G0W0 with spin-orbit coupling gives yttrium oxytelluride (space group I4/mmm) a calculated band gap of 2.2 eV. r2SCAN gives barium indate (space group I4_122) a magnetic moment of 0.0 μ_B/atom.